Computed values

Calculations on the reaction Ru(acac)2(CO)2* + O* → Ru(acac)(CO)2* + CH3C(O)2CHC(CH3)O* on Ru(10-15) precovered with 5.9 O per nm² (1.69 nm² cell, acac: acetylacetonate) with RPBE//rev-vdW-DF2 (remark: the layer rearranges into a higher form than its reference, and a lower one may exist; the barrier may be too high, as the path starts above the reactants' lowest state; the saddle has no imaginary mode on a rigid slab; the search may have missed a lower arrangement of the layer; DFT didn't follow the whole path) yield an E_TS − E_IS, with the reactants adsorbed separately as the initial state of 2.72 eV.
Calculations on the surface reaction CH2CH2CO(ads) + O(ads) → CHCH2CO(ads) + OH(ads) on Ir(100) with rev-vdW-DF2 (remark: this method missed its lab check) yield an E_TS − E_IS, with the reactants adsorbed separately as the initial state of 0.98 eV.
With RPBE//rev-vdW-DF2, we obtain for the step SiH4* + F* → SiH3* + HF* on Rh(111) with a preadsorbed F coverage of 11.9 nm⁻² (surface cell area 1.01 nm²) (remark: it may split as it lands; a lower path, on which other bonds change too, may exist) an E_TS − E_IS, with the reactants adsorbed separately as the initial state of 1.16 eV.